Simulation summary

When a sodium monouranate(1 0 0) slab [Pbam] (slab thickness = 14.2 Å) is calculated with LDA+SOC, the surface energy per unit area is 0.6 J/m2. When PdMg2 [I4/mcm] is calculated with DFT (PBEsol) (remark: without LO-TO splitting), the highest-frequency Γ mode without LO–TO splitting is 286 cm-1. When an InPd7Ge2(1 0 0) slab [I4/mmm] (slab thickness = 4.0 Å) is calculated with HSE06 hybrid DFT, the DOS near EF (about ±0.2 eV) is 0.427 states/eV per atom. When a RhSc5Mg4(1 1 0) slab [P4/mmm] (slab thickness = 9.2 Å) is calculated with HSE06 hybrid DFT (remark: doubtful: it includes the strain energy of another functional's geometry), the surface energy per unit area is 1.2 J/m2. When an Al3Cu2Sr4(1 1 0) slab [C2/m] (slab thickness = 7.8 Å) is calculated with HSE06 hybrid DFT (remark: doubtful: it includes the strain energy of another functional's geometry), the surface energy per unit area is 0.6 J/m2. We ran HSE06 hybrid DFT on substitutional cadmium on the zinc site (site 1 of 2) in Zn3MgTe4 [Amm2] (16.7% Cd doping) and found that its cell length a is 4.436 Å, its lattice constant b is 8.893 Å, its c is 12.55 Å, its avg. dopant–NN distance (4 neighbors) is 2.801 Å and its volumetric strain based on volume per atom is 2.541 %. When VPdAu [I4mm] is calculated with r2SCAN meta-GGA (remark: without LO-TO splitting), the highest-frequency Γ mode without LO–TO splitting is 265 cm-1. We ran AM05 on Zn2AgLiPd2Ba2 [Pm] and found that its DOS near EF (about ±0.4 eV) is 0.457 states/eV per atom and its mixing energy relative to BaPdAgZn and BaPdLiZn in the R3m structure is -5.242 meV/atom.